Relaxed structures from a DFT study of Be on Ga's site next to Zn on Ga's site in GaN (P63mc)

They can include metastable forms and reference structures, such as a clean host or a free molecule. Learned potentials proposed many of the starting structures, and made any amorphous part.

A periodic cell (BeGa76N78Zn, charge -2), relaxed in HSE06:
156
Lattice="11.1438 -2.7574 5.1846 -1.592 -8.2721 10.3692 6.3679 -5.5148 -10.3692" pbc="T T T"
N 7.96 -6.434 -8.416
Ga 6.371 -7.35 -7.782
N 6.372 -7.358 -5.825
N 9.559 -7.35 -5.827
N 12.755 -7.349 -5.819
N 4.779 -4.594 -5.842
Ga 6.363 -9.194 -5.166
Ga 9.552 -9.188 -5.187
Ga 4.782 -6.429 -5.194
Ga 7.962 -6.427 -5.197
Ga 11.158 -6.434 -5.188
N 6.358 -9.2 -3.222
N 9.555 -9.189 -3.24
N 12.737 -9.192 -3.231
N 15.922 -9.195 -3.229
N 4.774 -6.431 -3.242
N 7.963 -6.434 -3.243
N 11.147 -6.434 -3.23
N 3.185 -3.673 -3.234
N 6.368 -3.68 -3.231
Ga 7.957 -10.113 -2.571
Ga 11.141 -10.107 -2.588
Ga 14.335 -10.106 -2.595
Ga 6.366 -7.36 -2.574
Ga 9.549 -7.354 -2.593
Ga 12.746 -7.351 -2.597
Ga 15.959 -7.33 -2.641
Ga 4.775 -4.6 -2.59
Ga 7.959 -4.602 -2.589
Ga 4.775 -10.148 -2.515
N 8.027 -10.143 -0.663
N 6.366 -7.297 -0.659
N 6.273 -12.815 -0.603
N 4.712 -10.282 -0.616
N 11.163 -10.108 -0.636
N 14.335 -10.113 -0.64
N 3.193 -7.376 -0.636
N 9.556 -7.351 -0.639
N 12.739 -7.352 -0.638
N 4.763 -4.582 -0.636
N 7.969 -4.586 -0.635
N 11.146 -4.592 -0.636
N 3.168 -1.823 -0.635
Ga 11.129 -11.95 -0.005
Ga 14.331 -11.953 0.009
Be 4.761 -11.928 -0.012
Ga 7.898 -11.935 -0.013
Ga 3.232 -9.258 -0.013
Zn 6.326 -9.248 -0.003
Ga 9.539 -9.204 -0.006
Ga 12.744 -9.194 0.001
Ga 4.789 -6.446 -0.008
Ga 7.942 -6.447 -0.006
Ga 11.142 -6.435 -0.002
Ga 14.336 -6.434 -0.01
Ga 3.176 -3.663 -0.001
Ga 6.367 -3.68 -0.003
Ga 1.565 -0.858 -0.008
N 4.771 -11.949 1.847
N 9.558 -14.709 1.955
N 11.144 -11.951 1.952
N 14.334 -11.956 1.954
N 7.96 -11.949 1.954
N 3.18 -9.192 1.955
N 6.369 -9.189 2.036
N 9.558 -9.191 1.957
N 12.743 -9.194 1.957
N 1.595 -6.434 1.952
N 4.776 -6.429 1.955
N 7.962 -6.428 1.957
N 11.147 -6.433 1.954
N 3.183 -3.673 1.956
N 6.37 -3.675 1.954
N 9.556 -3.666 1.961
Ga 6.331 -12.84 2.539
Ga 4.789 -10.143 2.539
Ga 9.542 -12.863 2.584
Ga 12.741 -12.868 2.598
Ga 7.946 -10.105 2.583
Ga 11.144 -10.112 2.589
Ga 14.339 -10.124 2.597
Ga 3.192 -7.364 2.584
Ga 6.367 -7.369 2.588
Ga 9.549 -7.354 2.587
Ga 12.739 -7.355 2.59
Ga 1.593 -4.597 2.593
Ga 4.778 -4.597 2.589
Ga 7.968 -4.592 2.595
Ga 11.145 -4.591 2.596
Ga 3.181 -1.829 2.586
Ga 6.379 -1.835 2.596
N 6.362 -12.865 4.525
N 9.548 -12.869 4.544
N 12.719 -12.867 4.545
N 1.588 -10.107 4.546
N 4.768 -10.118 4.539
N 11.147 -10.111 4.546
N 3.184 -7.351 4.546
N 9.554 -7.352 4.547
N 12.738 -7.36 4.546
N 1.591 -4.596 4.547
N 4.78 -4.59 4.546
N 11.146 -4.602 4.546
N 14.411 -15.589 4.584
N 7.97 -10.114 4.557
N 6.37 -7.338 4.559
N 7.974 -4.584 4.55
Ga 12.799 -14.709 5.175
Ga 7.952 -11.953 5.172
Ga 11.146 -11.955 5.18
Ga 4.775 -11.948 5.175
Ga 3.189 -9.195 5.176
Ga 6.363 -9.193 5.157
Ga 9.554 -9.193 5.181
Ga 12.753 -9.208 5.179
Ga 1.589 -6.437 5.193
Ga 4.776 -6.431 5.187
Ga 7.964 -6.423 5.183
Ga 11.147 -6.43 5.181
Ga 6.379 -3.671 5.182
Ga 9.577 -3.629 5.179
N 12.736 -14.705 7.138
N 7.957 -11.953 7.134
N 11.14 -11.949 7.138
N 3.182 -9.191 7.137
N 6.365 -9.191 7.128
N 9.553 -9.19 7.137
N 1.58 -6.441 7.137
N 4.769 -6.433 7.144
N 7.96 -6.433 7.14
N 11.146 -6.437 7.136
Ga 9.551 -12.867 7.777
Ga 12.742 -12.867 7.769
Ga 1.586 -10.103 7.78
Ga 4.775 -10.11 7.773
Ga 7.956 -10.111 7.766
Ga 11.147 -10.111 7.772
Ga 6.365 -7.354 7.774
Ga 9.553 -7.351 7.775
Ga -0.027 -7.333 7.831
Ga 3.169 -7.35 7.786
N 4.777 -10.11 9.731
N 7.961 -10.107 9.719
N 11.145 -10.11 9.721
N 3.17 -7.361 9.736
N 6.366 -7.354 9.731
N 9.553 -7.352 9.723
Ga 7.961 -11.94 10.378
Ga 11.145 -11.941 10.378
Ga 3.178 -9.189 10.367
Ga 6.373 -9.193 10.376
Ga 9.553 -9.19 10.368
N 11.142 -11.939 12.33
N 6.38 -9.195 12.329
N 9.552 -9.198 12.294
Ga 7.991 -10.093 13.018
